DFT results

## monoclinic HfTiMo₂N₄ [C2/m, no. 12], neutral Hf_Ti, cell size N_atoms = 32
HSEsol results
DOS near E_F (about ±0.4 eV): 0.295 states/eV per atom

## cubic Sr₃GeO₅ [P4̄3m, no. 215], Bi_Ge, 1 out of 4
DFT (r2SCAN) results
calculated largest E_g near the Fermi energy: 1.465 eV
calculated E_gap (HOMO-LUMO): 0.669 eV

## Sr2HfPbO6 [P21/c], (010) surface, 5.9 Å film
TASK results
EA: 2.13 eV

## trigonal Ra₂MnF₆ [P3̄m1, no. 164]
RS-DDH results
calculated largest E_g near the Fermi energy: 7.032 eV
calculated E_gap (HOMO-LUMO): 7.032 eV
largest atomic spin magnetic moment: 4.639 Bohr magnetons